Simulation summary

When monoclinic W2NbC2Si [Cm] is calculated with PBEsol, the mean distance between the niobium site and the 6 closest atoms is 2.381 Å.